formula & symmetry & system & functional & potential energy relative to the perfect crystal at 36.79 fs [eV] & potential energy relative to the perfect crystal at 55.46 fs [eV] & potential energy relative to the perfect crystal at 82.93 fs [eV] & potential energy relative to the perfect crystal at 124.53 fs [eV] & potential energy relative to the perfect crystal at 187.96 fs [eV] & potential energy relative to the perfect crystal at 275.71 fs [eV] \\
\hline
ordered Si$_{0.5}$Ge$_{0.5}$ & F-43m, no. 216 & recoil event initiated on the silicon sublattice, E$_{PKA}$ = 20.6 eV, one run, T = 0 K, 144 atoms, CN = 4 (Ge), initial velocity ≈3° off [110] and 38° off the PKA→bonded neighbor vector, impact parameter b = 0.2 Å to Si 3.9 Å ahead & r2SCAN molecular dynamics & 9.30 & 10.27 & 12.90 & 15.80 & 14.85 & 11.95 \\